First-principles data

clean TiN (100) facet, hydridodimethylaluminium adsorbed on a full inhibitor layer of aniline (bound by aniline → C6H6N* + ½ H2; 4.5 per nm²), less one molecule per cell,, 1.78 nm² cell; transition-state theory on r²SCAN+rVV10 (remark: not checked against measurements; with estimated vibrations); Arrhenius activation energy for molecular desorption (250 °C) 1.93 eV; log10 of the prefactor of molecular desorption in s⁻¹ at 250 °C 19.9; decadic logarithm of the molecular desorption rate constant in s⁻¹ at 150 °C -3.1; decadic logarithm of the molecular desorption rate constant in s⁻¹ at 250 °C 1.3; decadic logarithm of the molecular desorption rate constant in s⁻¹ at 350 °C 4.3
clean (110) facet of Mo, dicarbonyl(methylcyclopentadienyl)(nitrosyl)molybdenum adsorbed on a full inhibitor layer of aniline (bound by aniline → C6H6N* + ½ H2; 2.6 per nm²), less one molecule per cell,, 1.54 nm² cell; transition-state theory on r²SCAN+rVV10 (remark: not checked against measurements; the adsorbed molecule has taken so much charge that it has all but reacted; with estimated vibrations); Arrhenius activation energy for molecular desorption (250 °C) 6.42 eV; log10 of the prefactor of molecular desorption in s⁻¹ at 250 °C 21.4; decadic logarithm of the molecular desorption rate constant in s⁻¹ at 150 °C -55.1; decadic logarithm of the molecular desorption rate constant in s⁻¹ at 250 °C -40.5; decadic logarithm of the molecular desorption rate constant in s⁻¹ at 350 °C -30.6
a-HfO2 with an OH site density of 6.7 sites/nm², HfCl4 adsorbed on a full inhibitor layer of butylamine (bound by BuNH2 + OH* → C4H10N* + H2O; 4.2 per nm²), 1.19 nm² cell; transition-state theory on r²SCAN+rVV10 (remark: not checked against measurements; it binds more strongly between the inhibitors; one patch of a glass that a learned potential made; rates may be too high at low temperature; with estimated vibrations); Arrhenius activation energy for molecular desorption (250 °C) 0.76 eV; log10 of the prefactor of molecular desorption in s⁻¹ at 250 °C 18.2; decadic logarithm of the molecular desorption rate constant in s⁻¹ at 150 °C 9.1; decadic logarithm of the molecular desorption rate constant in s⁻¹ at 250 °C 10.9; decadic logarithm of the molecular desorption rate constant in s⁻¹ at 350 °C 12.0
bare W(110), trimethylaluminium adsorbed on a full inhibitor layer of aniline (bound by aniline → C6H6N* + ½ H2; 2.7 per nm²), less one molecule per cell,, 1.48 nm² cell; transition-state theory on r²SCAN+rVV10 (remark: not checked against measurements; with estimated vibrations); Arrhenius activation energy for molecular desorption (250 °C) 2.09 eV; log10 of the prefactor of molecular desorption in s⁻¹ at 250 °C 19.3; decadic logarithm of the molecular desorption rate constant in s⁻¹ at 150 °C -5.6; decadic logarithm of the molecular desorption rate constant in s⁻¹ at 250 °C -0.8; decadic logarithm of the molecular desorption rate constant in s⁻¹ at 350 °C 2.4
hydroxylated monoclinic ZrO2(-111), with 4.5 bridging OH per nm², carrying the product of O-H* + Ru(PhEt)(Et-chd) → O-Ru(PhEt)(Et-chd·H)*, H2 adsorbed, 1.33 nm² cell; transition-state theory on optB88-vdW//r²SCAN+rVV10 (remark: not checked against measurements); Arrhenius activation energy for molecular desorption (250 °C) 0.13 eV; decadic logarithm of the molecular desorption rate constant in s⁻¹ at 150 °C 12.3; decadic logarithm of the molecular desorption rate constant in s⁻¹ at 250 °C 12.6; decadic logarithm of the molecular desorption rate constant in s⁻¹ at 350 °C 12.8; decadic logarithm of the molecular desorption rate constant in s⁻¹ at 450 °C 12.9
amorphous Si3N4 surface with 4.3 NH2 nm⁻² and 4.3 NH nm⁻², bis(cyclopentadienyl)nickel adsorbed, 1.16 nm² cell; transition-state theory on rev-vdW-DF2//r²SCAN+rVV10 (remark: not checked against measurements; one patch of a glass that a learned potential made; the slab has a lower form); Arrhenius activation energy for molecular desorption (250 °C) 0.50 eV; decadic logarithm of the molecular desorption rate constant in s⁻¹ at 150 °C 10.4; decadic logarithm of the molecular desorption rate constant in s⁻¹ at 250 °C 11.5; decadic logarithm of the molecular desorption rate constant in s⁻¹ at 350 °C 12.3; decadic logarithm of the molecular desorption rate constant in s⁻¹ at 450 °C 12.8
bare amorphous Al2O3 substrate, (1-ethyl-1,4-cyclohexadiene)(ethylbenzene)ruthenium adsorbed, 1.11 nm² cell; transition-state theory on r²SCAN+rVV10 (remark: crowded by its periodic images; includes a rearrangement of the surface; one patch of a glass that a learned potential made); Arrhenius activation energy for molecular desorption (250 °C) 1.63 eV; log10 of the prefactor of molecular desorption in s⁻¹ at 250 °C 18.9; decadic logarithm of the molecular desorption rate constant in s⁻¹ at 150 °C -0.6; decadic logarithm of the molecular desorption rate constant in s⁻¹ at 250 °C 3.2; decadic logarithm of the molecular desorption rate constant in s⁻¹ at 350 °C 5.7; decadic logarithm of the molecular desorption rate constant in s⁻¹ at 450 °C 7.5
clean (0001) facet of Ru, tricarbonyl(trimethylenemethane)ruthenium adsorbed on a full inhibitor layer of (tert-butyl)(dimethylamino)dimethylsilane (bound by SiMe2(tBu)(NMe2) → SiC8H20N* + ½ H2; 1.9 per nm²), less one molecule per cell,, 1.57 nm² cell; transition-state theory on optB88-vdW//r²SCAN+rVV10 (remark: not checked against measurements; with estimated vibrations); Arrhenius activation energy for molecular desorption (250 °C) 2.56 eV; decadic logarithm of the molecular desorption rate constant in s⁻¹ at 150 °C -12.4; decadic logarithm of the molecular desorption rate constant in s⁻¹ at 250 °C -6.5; decadic logarithm of the molecular desorption rate constant in s⁻¹ at 350 °C -2.6
a-SiO2 with an OH site density of 4.1 sites/nm², tris(methylcyclopentadienyl)yttrium adsorbed on a full inhibitor layer of (dimethylamino)trimethylsilane (bound by SiMe3(NMe2) + H* → SiC3H9* + C2H7N; 2.8 per nm²), less one molecule per cell,, 1.45 nm² cell; transition-state theory on ωB97M-V//r²SCAN+rVV10 (remark: not checked against measurements; one patch of a glass that a learned potential made; the slab has a lower form; with estimated vibrations); Arrhenius activation energy for molecular desorption (250 °C) 0.97 eV; decadic logarithm of the molecular desorption rate constant in s⁻¹ at 150 °C 6.7; decadic logarithm of the molecular desorption rate constant in s⁻¹ at 250 °C 8.9; decadic logarithm of the molecular desorption rate constant in s⁻¹ at 350 °C 10.4
non-crystalline Ta2O5 with 4.7 OH nm⁻², on which O-H* + MoOF4 → O-MoOF3* + HF has taken place, H2 adsorbed, 1.27 nm² cell; transition-state theory on optB88-vdW//r²SCAN+rVV10 (remark: not checked against measurements; one patch of a glass that a learned potential made; the precursor's own reaction is doubtful; the slab has a lower form); Arrhenius activation energy for molecular desorption (250 °C) 0.01 eV; decadic logarithm of the molecular desorption rate constant in s⁻¹ at 150 °C 12.0; decadic logarithm of the molecular desorption rate constant in s⁻¹ at 250 °C 12.1; decadic logarithm of the molecular desorption rate constant in s⁻¹ at 350 °C 12.1; decadic logarithm of the molecular desorption rate constant in s⁻¹ at 450 °C 12.0
amorphous Si2N2O substrate exposing 1.7 NH2, 3.4 OH and 3.4 NH sites per square nanometer, tetrakis(tert-butoxo)hafnium adsorbed, 1.18 nm² cell; transition-state theory on HSE06-D3(BJ)//r²SCAN+rVV10 (remark: not checked against measurements; a lower, reacted state exists; crowded by its periodic images; one patch of a glass that a learned potential made; the slab has a lower form); Arrhenius activation energy for molecular desorption (250 °C) 1.24 eV; decadic logarithm of the molecular desorption rate constant in s⁻¹ at 150 °C 7.9; decadic logarithm of the molecular desorption rate constant in s⁻¹ at 250 °C 10.7; decadic logarithm of the molecular desorption rate constant in s⁻¹ at 350 °C 12.6
Cu2O(100) (5.6 bridging OH/nm², a model of copper's native oxide) after O-H* + MoOF4 → O-MoOF3* + HF, with its product in place, H2 adsorbed, 1.43 nm² cell; transition-state theory on r²SCAN+rVV10 (remark: not checked against measurements; the precursor's own reaction is doubtful); Arrhenius activation energy for molecular desorption (250 °C) 0.01 eV; log10 of the prefactor of molecular desorption in s⁻¹ at 250 °C 12.7; decadic logarithm of the molecular desorption rate constant in s⁻¹ at 150 °C 12.6; decadic logarithm of the molecular desorption rate constant in s⁻¹ at 250 °C 12.6; decadic logarithm of the molecular desorption rate constant in s⁻¹ at 350 °C 12.6; decadic logarithm of the molecular desorption rate constant in s⁻¹ at 450 °C 12.6
bare cubic TaN(100), distorted, tetrakis(dimethylamido)hafnium adsorbed on a full inhibitor layer of aniline (bound by aniline → C6H6N* + ½ H2; 3.9 per nm²), less one molecule per cell,, 1.54 nm² cell; transition-state theory on optB88-vdW//r²SCAN+rVV10 (remark: not checked against measurements; its electronic state is in doubt; the ideal slab's distortion is peculiar to this cell; with estimated vibrations); Arrhenius activation energy for molecular desorption (250 °C) 1.14 eV; decadic logarithm of the molecular desorption rate constant in s⁻¹ at 150 °C 5.5; decadic logarithm of the molecular desorption rate constant in s⁻¹ at 250 °C 8.1; decadic logarithm of the molecular desorption rate constant in s⁻¹ at 350 °C 9.9
(0001) facet of hexagonal La2O3 bearing 10.0 hydroxyl (OH) groups per square nanometer, (cyclopentadienyl)tris(dimethylamido)hafnium adsorbed, 1.20 nm² cell; transition-state theory on r²SCAN+rVV10 (remark: not checked against measurements; includes a rearrangement of the surface; the slab has a lower form; the surface has many forms, and lower ones may exist); Arrhenius activation energy for molecular desorption (250 °C) 1.31 eV; log10 of the prefactor of molecular desorption in s⁻¹ at 250 °C 23.0; decadic logarithm of the molecular desorption rate constant in s⁻¹ at 150 °C 7.4; decadic logarithm of the molecular desorption rate constant in s⁻¹ at 250 °C 10.4; decadic logarithm of the molecular desorption rate constant in s⁻¹ at 350 °C 12.4
amorphous MoO3 with 4.1 × 10¹⁴ OH/cm² (model of Mo native oxide), H2O adsorbed on a full inhibitor layer of 3-hexyne (bound by hexyne + H* → C6H11*; 2.7 per nm²), 1.46 nm² cell; transition-state theory on optB88-vdW//r²SCAN+rVV10 (remark: r2SCAN+rVV10 missed its lab check on layers' densities and losses; one patch of a glass that a learned potential made); Arrhenius activation energy for molecular desorption (250 °C) 0.80 eV; decadic logarithm of the molecular desorption rate constant in s⁻¹ at 150 °C 7.1; decadic logarithm of the molecular desorption rate constant in s⁻¹ at 250 °C 8.9; decadic logarithm of the molecular desorption rate constant in s⁻¹ at 350 °C 10.1; decadic logarithm of the molecular desorption rate constant in s⁻¹ at 450 °C 11.0
clean (111) facet of Ir, HfCl4 adsorbed on a full inhibitor layer of butanethiol (bound by BuSH → C4H9S* + ½ H2; 5.7 per nm²), less one molecule per cell,, 1.59 nm² cell; transition-state theory on rev-vdW-DF2//r²SCAN+rVV10 (remark: not checked against measurements; with estimated vibrations); Arrhenius activation energy for molecular desorption (250 °C) 0.58 eV; decadic logarithm of the molecular desorption rate constant in s⁻¹ at 150 °C 10.4; decadic logarithm of the molecular desorption rate constant in s⁻¹ at 250 °C 11.7; decadic logarithm of the molecular desorption rate constant in s⁻¹ at 350 °C 12.6
clean (0001) facet of Co, bis(cyclopentadienyl)cobalt adsorbed on a full inhibitor layer of butanethiol (bound by BuSH → C4H9S* + ½ H2; 6.1 per nm²), less one molecule per cell,, 1.47 nm² cell; transition-state theory on r²SCAN+rVV10 (remark: not checked against measurements; with estimated vibrations); Arrhenius activation energy for molecular desorption (250 °C) 0.42 eV; log10 of the prefactor of molecular desorption in s⁻¹ at 250 °C 16.5; decadic logarithm of the molecular desorption rate constant in s⁻¹ at 150 °C 11.5; decadic logarithm of the molecular desorption rate constant in s⁻¹ at 250 °C 12.5; decadic logarithm of the molecular desorption rate constant in s⁻¹ at 350 °C 13.1
clean (111) facet of Cu, hydridodimethylaluminium adsorbed on a full inhibitor layer of butanethiol (bound by BuSH → C4H9S* + ½ H2; 6.1 per nm²), less one molecule per cell,, 1.48 nm² cell; transition-state theory on r²SCAN+rVV10 (remark: not checked against measurements; with estimated vibrations); Arrhenius activation energy for molecular desorption (250 °C) 1.55 eV; log10 of the prefactor of molecular desorption in s⁻¹ at 250 °C 16.3; decadic logarithm of the molecular desorption rate constant in s⁻¹ at 150 °C -2.1; decadic logarithm of the molecular desorption rate constant in s⁻¹ at 250 °C 1.4; decadic logarithm of the molecular desorption rate constant in s⁻¹ at 350 °C 3.8
GaN(0001), with OH on three in four of the top Ga atoms and H2O on the rest, MoCl5 adsorbed, 1.05 nm² cell; transition-state theory on HSE06-D3(BJ)//r²SCAN+rVV10 (remark: not checked against measurements; a lower, reacted state exists; includes a surface proton's move; the polar slab has an unscreened field; the slab has a lower form); Arrhenius activation energy for molecular desorption (250 °C) 2.17 eV; decadic logarithm of the molecular desorption rate constant in s⁻¹ at 150 °C -6.0; decadic logarithm of the molecular desorption rate constant in s⁻¹ at 250 °C -1.1; decadic logarithm of the molecular desorption rate constant in s⁻¹ at 350 °C 2.3; decadic logarithm of the molecular desorption rate constant in s⁻¹ at 450 °C 4.7
NH2/H-terminated Si(100)-(2×1) (one of each per dimer, all NH2 on the same side of the dimer row), HfCl4 adsorbed, 1.18 nm² cell; transition-state theory on r²SCAN+rVV10 (remark: not checked against measurements); Arrhenius activation energy for molecular desorption (250 °C) 1.68 eV; log10 of the prefactor of molecular desorption in s⁻¹ at 250 °C 18.4; decadic logarithm of the molecular desorption rate constant in s⁻¹ at 150 °C -1.7; decadic logarithm of the molecular desorption rate constant in s⁻¹ at 250 °C 2.1; decadic logarithm of the molecular desorption rate constant in s⁻¹ at 350 °C 4.7; decadic logarithm of the molecular desorption rate constant in s⁻¹ at 450 °C 6.6
native cobalt oxide, modelled as wurtzite CoO(0001) with 5.7 bridging OH/nm², H2O adsorbed on a full inhibitor layer of ethanol (bound by EtOH + OH* → C2H5O* + H2O; 5.7 per nm²), 1.40 nm² cell; transition-state theory on rev-vdW-DF2//r²SCAN+rVV10 (remark: r2SCAN+rVV10 missed its lab check on layers' densities and losses; includes a rearrangement of the surface; the reference surface relaxed to a lower form; this method nearly closes the oxide's gap); Arrhenius activation energy for molecular desorption (250 °C) 0.67 eV; decadic logarithm of the molecular desorption rate constant in s⁻¹ at 150 °C 9.5; decadic logarithm of the molecular desorption rate constant in s⁻¹ at 250 °C 11.1; decadic logarithm of the molecular desorption rate constant in s⁻¹ at 350 °C 12.1; decadic logarithm of the molecular desorption rate constant in s⁻¹ at 450 °C 12.8
Ge(100)-(2×1), with one H on each dimer atom, MoCl5 adsorbed, 1.28 nm² cell; transition-state theory on r²SCAN+rVV10 (remark: not checked against measurements; an electron probably moves on adsorption); Arrhenius activation energy for molecular desorption (250 °C) 0.81 eV; log10 of the prefactor of molecular desorption in s⁻¹ at 250 °C 16.9; decadic logarithm of the molecular desorption rate constant in s⁻¹ at 150 °C 7.2; decadic logarithm of the molecular desorption rate constant in s⁻¹ at 250 °C 9.1; decadic logarithm of the molecular desorption rate constant in s⁻¹ at 350 °C 10.3; decadic logarithm of the molecular desorption rate constant in s⁻¹ at 450 °C 11.2
clean TiC (100) facet, bis(ethylcyclopentadienyl)ruthenium adsorbed on a full inhibitor layer of butanethiol (bound by BuSH → C4H9S* + H*; 2.5 per nm²), 1.21 nm² cell; transition-state theory on rev-vdW-DF2//r²SCAN+rVV10 (remark: not checked against measurements; with estimated vibrations); Arrhenius activation energy for molecular desorption (250 °C) 0.81 eV; decadic logarithm of the molecular desorption rate constant in s⁻¹ at 150 °C 8.5; decadic logarithm of the molecular desorption rate constant in s⁻¹ at 250 °C 10.4; decadic logarithm of the molecular desorption rate constant in s⁻¹ at 350 °C 11.6
bare CoSi2(111) with the surface stacking sequence Si/Co/Si, aniline adsorbed, 1.10 nm² cell; transition-state theory on r²SCAN+rVV10 (remark: not checked against measurements); Arrhenius activation energy for molecular desorption (250 °C) 1.17 eV; log10 of the prefactor of molecular desorption in s⁻¹ at 250 °C 17.8; decadic logarithm of the molecular desorption rate constant in s⁻¹ at 150 °C 3.9; decadic logarithm of the molecular desorption rate constant in s⁻¹ at 250 °C 6.5; decadic logarithm of the molecular desorption rate constant in s⁻¹ at 350 °C 8.3; decadic logarithm of the molecular desorption rate constant in s⁻¹ at 450 °C 9.6